Calculated properties

Compound; Space group; Functional; Remark; ΔH_mix relative to TaMo2C2 (R-3m) and CrMo2C2 (R-3m) [meV atom⁻¹]
C4 Cr1 Mo4 Ta1; P2/m; DFT-HSE06; doubtful; 16.39